| Crystal | System | Theory | Remark | Result |
|---|---|---|---|---|
| T-phase (P42/nmc) Hf0.5Zr0.5O2 (001) film with 6 layers of metal ions and vacuum on both sides | indices based on a 3.6 × 3.6 × 5.2 Å unit cell, alternating Hf/Zr layers, 1 substitution(s) of 2 Cl for one O per 26 Å² on each side | r2SCAN+rVV10 | not checked against measurements; the film left that phase as it relaxed, and what it became depends on the search | excess energy per surface area (mean of both faces, relative to the crystal and free HCl and H2O at 0 K) 0.641 J/m²; energy relative to the bulk monoclinic (P21/c) phase and free HCl and H2O at 0 K 265.4 meV per cation; energy change from the bare film (per O replaced by 2 Cl, taking up HCl and giving off H2O, negative if favorable) -1.699 eV; magnitude of the difference between its faces' vacuum levels 0.00 eV |
| vacuum-separated ZrO2 (111) slab containing 5 cation planes and constructed from the non-centrosymmetric orthorhombic structure (space group Pca2_1) | top and bottom surfaces each with 4 NH replacing oxygen per 46 Å² cell, polar direction c | LDA on r2SCAN+rVV10 geometries | not checked against measurements; includes the effect of the field from its faces' net charge | excess energy per surface area (mean of both faces, relative to the crystal and free NH3 and H2O at 0 K) 2.904 J/m²; energy relative to the bulk monoclinic (P21/c) phase and free NH3 and H2O at 0 K 869.6 meV per cation; energy change from the bare film (per O replaced by NH, taking up NH3 and giving off H2O, negative if favorable) 0.978 eV |
| vacuum-separated HfO2 (001) slab containing 8 cation planes and constructed from the non-centrosymmetric orthorhombic structure (space group Pca2_1) | polar c axis, 2 O replaced by 2 F apiece on each surface per 26 Å² cell, faces labeled by the as-cut polarization | one-shot HSE06 on r2SCAN+rVV10 orbitals and geometries | not checked against measurements; the film left that phase as it relaxed, and what it became depends on the search | excess energy per surface area (mean of both faces, relative to the crystal and free HF and H2O at 0 K) -1.566 J/m²; energy relative to the bulk monoclinic (P21/c) phase and free HF and H2O at 0 K -248.2 meV per cation |